Simulation summary

With r2SCAN meta-GGA, we obtain for LaCuGa6 (space group P4/mmm) (on the lattice of LaAgGa6) a resistivity ρ at 300 K of 22.2 μΩ·cm. With DFT (PBEsol), we obtain for TaMoAsP (space group Imm2, no. 44) a resistivity ρ at 300 K of 19.6 μΩ·cm. Calculations on AlZr₂Au₃ (space group P4/mmm, no. 123) with DFT (PBEsol) yield a resistivity ρ at 300 K of 19.9 μΩ·cm. Calculations on NbV₂RuN₄ (space group P3m1, no. 156) with DFT (PBEsol) (remark: doubtful) yield a resistivity ρ at 300 K of 135.3 μΩ·cm. Calculations on HfTiBS (space group R3m, no. 160) with r2SCAN meta-GGA yield a resistivity ρ at 300 K of 34.8 μΩ·cm. With DFT (PBEsol), we obtain for LaNi₂B₂ (space group C2/c, no. 15) a resistivity ρ at 300 K of 56.3 μΩ·cm. Calculations on CuHfSn (space group P63mc) (on the lattice of CuTiSn) with r2SCAN meta-GGA yield a resistivity ρ at 300 K of 29.7 μΩ·cm. Calculations on LaLuSbTe (space group R3m, no. 160) with DFT (PBEsol) yield a resistivity ρ at 300 K of 20.3 μΩ·cm. Calculations on Zn₃Ru (space group P6₃/mmc, no. 194) with DFT (PBEsol) yield a resistivity ρ at 300 K of 20.7 μΩ·cm. Calculations on LaNiGe (space group I4₁md, no. 109) (on the lattice of LaIrGe) with r2SCAN meta-GGA yield a resistivity ρ at 300 K of 148.9 μΩ·cm. Calculations on Mo₄AuC₂As (space group P-6m2, no. 187) (on the lattice of Ta4AuC2As) with r2SCAN meta-GGA (remark: doubtful) yield a resistivity ρ at 300 K of 128.9 μΩ·cm. With DFT (PBEsol), we obtain for MoGe (space group Cmcm, no. 63) (on the lattice of MoSi) a resistivity ρ at 300 K of 20.1 μΩ·cm.